Computed values

At the DFT-PBEsol level, Nb substituting for W in WPt3 (P63/mmc) (1 in 6) shows a density of states within about 0.4 eV of the Fermi level of 0.576 states/eV per atom. According to r2SCAN+rVV10, TiPdGe (P31m, No. 157) has a density of states within about 0.4 eV of the Fermi level of 0.573 states/eV per atom. At the DFT-PBEsol level, a neutral gallium vacancy (V$_{\mathrm{Ga}}$) in Ti$_{4}$GaGe$_{7}$ (C2, No. 5) (48 atoms/cell) shows a density of states within about 0.4 eV of the Fermi level of 0.368 states/eV per atom. According to HISS, a cadmium atom occupying a copper lattice site (Cd$_{\mathrm{Cu}}$) (site 1 of 2) in PtCu$_{6}$Zn (P$\bar{6}$m2, No. 187) (1-in-18 replacement) has a density of states within about 0.4 eV of the Fermi level of 0.260 states/eV per atom.